Computed values

Calculations on the Ta-Ti-Mo-Pt compound Ta3TiMo2Pt2 (I4mm, tetragonal) with GGA-PBEsol yield an enthalpy of formation of -0.4 eV atom⁻¹.